{"compound": "ε-W₂C", "measured": "W2C (hexagonal): formation enthalpy = -26.4 kJ/mol, or -0.0912 eV/atom (298 K)", "method": "r2SCAN+SOC", "remark": "doubtful: it includes the strain energy of another functional's geometry", "ΔE_f [eV atom⁻¹]": 0.0}
{"compound": "La₆C₂BiSb", "space_group": "Fm3̄m, No. 225", "method": "SOGGA", "ΔE_f [eV atom⁻¹]": -0.5}